1. Cs3TiF7 in P4/mbm: r2SCAN (remark: without LO-TO splitting) top zone-centre optical mode 605 cm-1